Calculated properties

TiNbAlC [P-3m1], +0.75% isotropic strain within the (0001) plane by DFT (PBEsol) → average volume per atom 14 A^3/atom
Mo2SeS3 [P3m1], ε_biax = +1.6% in the (0001) plane, all other strains zero by rev-vdW-DF2 → conduction-band effective mass 0.62 m₀